DFT results

Sn4S3Se5 in Cm, Cm order with 54% unlike pairs by PET-OMat-S+D3(BJ) (machine-learned potential) => formation energy per atom -0.43 eV per atom
tetragonal GaLa₂O₆Sc in No. 123 by DFT (LDA) => formation energy per atom -3.41 eV per atom
orthorhombic ordered Zr₀.₂₅Ti₀.₇₅N in No. 65 by DFT (PBE) => formation energy per atom -1.67 eV per atom
tetragonal Ru₂TiW in No. 123 by WC => formation energy per atom -0.26 eV per atom
cubic HfO₆Pb₂Sn in No. 225 by DFT (PBE) => formation energy per atom -1.95 eV per atom
rhombohedral BiGe₂SbTe₅ in No. 160 by PET-MAD-S 1.6 (machine-learned potential) (remark: doubtful: it includes the strain energy of another functional's geometry) => formation energy per atom -0.12 eV per atom
orthorhombic ordered NbAs₀.₂₅P₀.₇₅ in No. 25 by SCAN (remark: doubtful: it includes the strain energy of another functional's geometry) => formation energy per atom -0.99 eV per atom
rhombohedral AgMg₅ in No. 155 by PW91 => formation energy per atom -0.08 eV per atom
RbMnOF3 in Pbam by PBE+U => formation energy per atom -2.45 eV per atom
orthorhombic Al₃RhRu₂ in No. 47 by DFT (LDA) => formation energy per atom -0.82 eV per atom
K4LiInF8 in C2/m by DFT (PBE) => formation energy per atom -2.73 eV per atom
monoclinic ordered NiGe₀.₂₅Si₀.₇₅ in No. 6 by rSCAN (remark: doubtful: it includes the strain energy of another functional's geometry) => formation energy per atom -0.41 eV per atom
Pb2BiTaO6 in I4/m by DFT (PBEsol) => formation energy per atom -1.83 eV per atom
hexagonal ordered Hg₀.₅Zn₀.₅S in No. 186 by DFT (PBEsol) => formation energy per atom -0.48 eV per atom
orthorhombic AlTa in No. 65 by r2SCAN+rVV10 (remark: doubtful: it includes the strain energy of another functional's geometry) => formation energy per atom -0.25 eV per atom [expt.: AlTa (phase not stated): formation enthalpy -19.2 kcal/mol, or -0.416 eV/atom (298 K)]
SSeTi, sheet by DFT (PBE) => formation energy per atom -1.22 eV per atom
orthorhombic CdO₆Sn₅ in No. 25 by PBE+D3(BJ) => formation energy per atom -1.26 eV per atom
tetragonal Al₂Au₂Th in No. 129 by TPSS => formation energy per atom -0.70 eV per atom
cubic Bi₂Sn₃ in No. 224 by DFT (PBEsol) => formation energy per atom 0.23 eV per atom
CuAu3 in Pm-3m by DFT (PBE) => formation energy per atom -0.03 eV per atom [expt.: CuAu3 (phase not stated): formation enthalpy -16.1 kJ/mol (298 K)]
orthorhombic CVW in No. 33 by PET-OMat-S (machine-learned potential) => formation energy per atom -0.33 eV per atom
hexagonal CdO₃Zn₂ in No. 186 by DFT (PBE) => formation energy per atom -1.25 eV per atom
hexagonal Mo₃NbSe₈ in No. 187 by rev-vdW-DF2 => formation energy per atom -0.72 eV per atom
orthorhombic Ca₃Gd₂In₂Sb₆ in No. 55 by PBE+U => formation energy per atom -0.76 eV per atom